{"compound": "Ba1 Ca2 H14 Ti2", "space_group": "I4/mmm", "method": "r²SCAN", "formation energy [eV/atom]": -0.6}
{"compound": "Bi1 Cs2 Hg2 Sb1", "space_group": "Pmm2", "method": "r2SCAN+rVV10", "formation energy [eV/atom]": -0.4}
{"compound": "Hf1 Mo1 Te1", "space_group": "P4/nmm", "method": "r2SCAN+rVV10", "formation energy [eV/atom]": -0.4}
{"compound": "Ge1 Nb4 Ni1", "space_group": "P4/mcc", "method": "r²SCAN", "formation energy [eV/atom]": -0.3}
{"compound": "C1 Na1 O2 Zr2", "space_group": "P-3m1", "method": "GGA-PBEsol", "formation energy [eV/atom]": -2.1}
{"compound": "BaHf2SnO6", "space_group": "R3m", "method": "r²SCAN", "formation energy [eV/atom]": -3.2}
{"compound": "La1 Li2 Sb1", "space_group": "Fm-3m", "method": "r²SCAN", "formation energy [eV/atom]": -0.6}
{"compound": "bismuth indate", "space_group": "Pnma", "method": "r²SCAN", "formation energy [eV/atom]": -1.5}
{"compound": "Al2 Cs1 Pt2", "space_group": "I4/mmm", "method": "r2SCAN+rVV10", "formation energy [eV/atom]": -0.5}
{"compound": "germanium disulphide", "space_group": "I-42d", "method": "r²SCAN", "formation energy [eV/atom]": -0.4, "observed": "GeS2 (phase not stated): formation enthalpy = -125.4 kJ/mol (298 K)"}
{"compound": "Ag2 Cd5 In4 Se12", "space_group": "I222", "method": "r2SCAN+rVV10", "formation energy [eV/atom]": -0.6}
{"compound": "As2 Be1", "space_group": "I4_1/amd", "method": "r²SCAN", "formation energy [eV/atom]": -0.2}
{"compound": "Cl1 H1 Sc1", "space_group": "R-3m", "method": "r2SCAN+rVV10", "formation energy [eV/atom]": -1.6}
{"compound": "B2 Be1 N2", "space_group": "P3m1", "method": "r²SCAN", "formation energy [eV/atom]": -0.7}
{"compound": "In1 Rh4 Sc3", "space_group": "Im-3m", "method": "r²SCAN", "formation energy [eV/atom]": -1.0}
{"compound": "Cl6 Nb1 Rb1", "space_group": "F-43m", "method": "r2SCAN+rVV10", "formation energy [eV/atom]": -1.8}
{"compound": "Ni3CdGaS2", "space_group": "R-3m", "method": "r²SCAN", "formation energy [eV/atom]": -0.5}
{"compound": "As1 O2 S4 Sb3", "space_group": "P-1", "method": "r2SCAN+D4", "formation energy [eV/atom]": -0.6}
{"compound": "barium iodate", "space_group": "Cm", "method": "r²SCAN", "formation energy [eV/atom]": -1.1, "observed": "Ba(IO3)2 (monoclinic, C2/c): formation enthalpy = -1048 kJ/mol"}
{"compound": "Ga8 In1 Sn1", "space_group": "P2/m", "method": "r²SCAN", "formation energy [eV/atom]": 0.1}
{"compound": "Ba1 Cu1 Sb2", "space_group": "P4/nmm", "method": "r2SCAN+rVV10", "formation energy [eV/atom]": -0.6}
{"compound": "Cl14 Po3 Zr3", "space_group": "P2", "method": "HSE06+D3", "formation energy [eV/atom]": -1.6}
{"compound": "Al5 H1 Li2", "space_group": "I4mm", "method": "r²SCAN", "formation energy [eV/atom]": -0.1}
{"compound": "SrHgSbH", "space_group": "P4/nmm", "method": "r²SCAN", "formation energy [eV/atom]": -0.5}
{"compound": "Ni3InC", "space_group": "Pm-3m", "method": "GGA-PBEsol", "formation energy [eV/atom]": -0.1}
{"compound": "Cl6 Ge1 K2", "space_group": "P6_3mc", "method": "r²SCAN", "formation energy [eV/atom]": -1.6}
{"compound": "Ba1 Be2 Si2 Sr1", "space_group": "P-3m1", "method": "r²SCAN", "formation energy [eV/atom]": -0.3}
{"compound": "Cd1 Cl6 O4 Tb4", "space_group": "P-3m1", "method": "vdW-DF-cx", "formation energy [eV/atom]": -2.9}
{"compound": "pyrochlore praseodymium stannate", "method": "r²SCAN", "formation energy [eV/atom]": -2.8}
{"compound": "Br2 Cs1 I1 Sn1", "space_group": "P4/mbm", "method": "r²SCAN", "formation energy [eV/atom]": -1.3}
{"compound": "Al1 Re1 Th1", "space_group": "Imma", "method": "r2SCAN+rVV10", "formation energy [eV/atom]": -0.3}
{"compound": "Li2 Pd1", "space_group": "I4/mmm", "method": "r²SCAN", "formation energy [eV/atom]": -0.3}